DFT results

Crystal & Space group & Theory & Result \\
\hline
Sr$_{2}$CaTaO$_{6}$ & C2/m, no. 12 & r2SCAN meta-GGA & number of 5d electrons per tantalum atom in filled states 2.3; normalized first moment of the occupied Ta 5d projected density of states about E$_{F}$ -3.13 eV; number of 2p electrons per oxygen atom in filled states 5.1; normalized first moment of the occupied O 2p projected density of states about E$_{F}$ -1.62 eV \\
K$_{3}$Na$_{3}$MnBr$_{8}$ & R-3m, no. 166 & r²SCAN+U+rVV10 & number of 3p electrons per potassium atom in filled states 6.0; DOS-weighted average of E − E$_{VBM}$ over occupied K 3p states -12.21 eV; number of 3d electrons per manganese atom in filled states 5.2; DOS-weighted average of E − E$_{VBM}$ over occupied Mn 3d states -2.99 eV; number of 4p electrons per bromine atom in filled states 5.7; DOS-weighted average of E − E$_{VBM}$ over occupied Br 4p states -1.45 eV \\
Pd4Te & P-421c & r2SCAN meta-GGA & number of 4d electrons per palladium atom in filled states 9.4; normalized first moment of the occupied Pd 4d projected density of states about E$_{F}$ -2.59 eV; number of 5s electrons per tellurium atom in filled states 1.6; normalized first moment of the occupied Te 5s projected density of states about E$_{F}$ -13.10 eV; number of 5p electrons per tellurium atom in filled states 3.8; normalized first moment of the occupied Te 5p projected density of states about E$_{F}$ -5.44 eV \\
Ce$_{5}$CuSn$_{3}$ & P6$_{3}$/mcm, no. 193 & r2SCAN meta-GGA & number of 5d electrons per cerium atom in filled states 2.1; normalized first moment of the occupied Ce 5d projected density of states about E$_{F}$ -1.63 eV; number of 4f electrons per cerium atom in filled states 1.1; normalized first moment of the occupied Ce 4f projected density of states about E$_{F}$ -0.42 eV; number of 3d electrons per copper atom in filled states 9.7; normalized first moment of the occupied Cu 3d projected density of states about E$_{F}$ -2.91 eV \\
Ti$_{2}$VIn & P4/mmm, no. 123 & r2SCAN meta-GGA & number of 3d electrons per titanium atom in filled states 2.9; normalized first moment of the occupied Ti 3d projected density of states about E$_{F}$ -1.39 eV; number of 3d electrons per vanadium atom in filled states 3.9; normalized first moment of the occupied V 3d projected density of states about E$_{F}$ -1.36 eV; number of 5s electrons per indium atom in filled states 1.2; normalized first moment of the occupied In 5s projected density of states about E$_{F}$ -6.11 eV \\
Ca2La3Mg3 & Immm & r2SCAN meta-GGA & number of 5d electrons per lanthanum atom in filled states 2.8; normalized first moment of the occupied La 5d projected density of states about E$_{F}$ -1.01 eV; number of 4f electrons per lanthanum atom in filled states 0.1; normalized first moment of the occupied La 4f projected density of states about E$_{F}$ -0.61 eV \\
SiAsS3 & C2/m & r²SCAN+rVV10 & number of 3p electrons per silicon atom in filled states 2.2; number of 4s electrons per arsenic atom in filled states 1.9; DOS-weighted average of E − E$_{VBM}$ over occupied As 4s states -9.95 eV; number of 4p electrons per arsenic atom in filled states 2.7; number of 3p electrons per sulfur atom in filled states 4.5; DOS-weighted average of E − E$_{VBM}$ over occupied S 3p states -3.27 eV \\
Ca$_{2}$(CO$_{3}$)F$_{2}$ & Pbcn, no. 60 & r2SCAN meta-GGA & number of 2p electrons per carbon atom in filled states 1.4; DOS-weighted average of E − E$_{VBM}$ over occupied C 2p states -5.71 eV; number of 2p electrons per oxygen atom in filled states 4.9; DOS-weighted average of E − E$_{VBM}$ over occupied O 2p states -2.77 eV; number of 2p electrons per fluorine atom in filled states 5.8; DOS-weighted average of E − E$_{VBM}$ over occupied F 2p states -2.82 eV \\
U$_{3}$NpOs$_{2}$ & Cm, no. 8 & r2SCAN meta-GGA & number of 6d electrons per uranium atom in filled states 2.7; normalized first moment of the occupied U 6d projected density of states about E$_{F}$ -2.96 eV; number of 5f electrons per uranium atom in filled states 3.1; normalized first moment of the occupied U 5f projected density of states about E$_{F}$ -1.20 eV; number of 6d electrons per neptunium atom in filled states 2.5; normalized first moment of the occupied Np 6d projected density of states about E$_{F}$ -2.98 eV \\
C$_{22}$H$_{30}$N$_{12}$O$_{8}$Zn & P-1, no. 2 & r²SCAN+rVV10 & number of 2p electrons per nitrogen atom in filled states 3.4; DOS-weighted average of E − E$_{VBM}$ over occupied N 2p states -4.47 eV; number of 1s electrons per hydrogen atom in filled states 0.6; DOS-weighted average of E − E$_{VBM}$ over occupied H 1s states -5.72 eV \\
high-pressure orthorhombic FeP$_{4}$ & - & r2SCAN meta-GGA & number of 3d electrons per iron atom in filled states 7.1; DOS-weighted average of E − E$_{VBM}$ over occupied Fe 3d states -1.66 eV; number of 3p electrons per phosphorus atom in filled states 3.4; DOS-weighted average of E − E$_{VBM}$ over occupied P 3p states -4.66 eV \\
CsNaHfBr$_{6}$ & P-31c, no. 163 & r²SCAN+rVV10 & number of 5p electrons per cesium atom in filled states 6.0; DOS-weighted average of E − E$_{VBM}$ over occupied Cs 5p states -6.43 eV; number of 5d electrons per hafnium atom in filled states 2.5; number of 4p electrons per bromine atom in filled states 5.5; DOS-weighted average of E − E$_{VBM}$ over occupied Br 4p states -1.11 eV \\
NiRhSn$_{4}$ & P4/mmm, no. 123 & r2SCAN meta-GGA & number of 5p electrons per tin atom in filled states 2.6; normalized first moment of the occupied Sn 5p projected density of states about E$_{F}$ -3.83 eV \\
Rb$_{4}$KHg$_{3}$F$_{12}$ & Im-3m, no. 229 & r2SCAN meta-GGA & number of 4p electrons per rubidium atom in filled states 6.0; normalized first moment of the occupied Rb 4p projected density of states about E$_{F}$ -9.11 eV; number of 3p electrons per potassium atom in filled states 6.0; normalized first moment of the occupied K 3p projected density of states about E$_{F}$ -10.73 eV; number of 5d electrons per mercury atom in filled states 9.8; normalized first moment of the occupied Hg 5d projected density of states about E$_{F}$ -4.68 eV \\
Mn5Al8 & I-43m & r2SCAN meta-GGA & number of 3d electrons per manganese atom in filled states 5.9; normalized first moment of the occupied Mn 3d projected density of states about E$_{F}$ -2.44 eV; number of 3p electrons per aluminum atom in filled states 2.4; normalized first moment of the occupied Al 3p projected density of states about E$_{F}$ -4.08 eV \\
BaPdIn & C2/m, no. 12 & r2SCAN meta-GGA & number of 5p electrons per indium atom in filled states 2.4; normalized first moment of the occupied In 5p projected density of states about E$_{F}$ -1.64 eV \\